gaseous Zr(SMe)4, name: tetrakis(methanethiolato)zirconium by ωB97M-V without VV10//ωB97X-D3(BJ) (remark: not checked against measurements) -> mean static electronic polarizability 26.8 Å³
gaseous Ti(NHMe)4, name: tetrakis(methylamido)titanium by ωB97M-V without VV10//ωB97X-D3(BJ) (remark: not checked against measurements) -> mean static electronic polarizability 19.3 Å³
gaseous ZrMe3, name: trimethylzirconium by ωB97M-V without VV10//ωB97X-D3(BJ) (remark: not checked against measurements) -> mean static electronic polarizability 14.9 Å³
gaseous OsH4, name: osmium tetrahydride by ωB97M-V without VV10//ωB97X-D3(BJ) (remark: not checked against measurements) -> mean static electronic polarizability 6.52 Å³
gaseous Hf(NMe2)(OEt), name: (dimethylamido)(ethoxo)hafnium by ωB97M-V without VV10//ωB97X-D3(BJ) (remark: not checked against measurements) -> mean static electronic polarizability 21.2 Å³
gaseous Rh(hfac)(C2H4)2, name: bis(ethylene)(hexafluoroacetylacetonato)rhodium by ωB97M-V without VV10//ωB97X-D3(BJ) (remark: not checked against measurements) -> mean static electronic polarizability 23.5 Å³
gaseous Ni(dmamp), name: (1-dimethylamino-2-methyl-2-propoxo)nickel by ωB97M-V without VV10//ωB97X-D3(BJ) (remark: not checked against measurements) -> mean static electronic polarizability 17.1 Å³
gaseous SiMe2(iPr), name: isopropyldimethylsilicon by ωB97M-V without VV10//ωB97X-D3(BJ) (remark: not checked against measurements) -> mean static electronic polarizability 14.3 Å³